With r²SCAN+U, we obtain for triclinic Fe2P2O7 in P-1 a net moment of 0.00 μB per atom.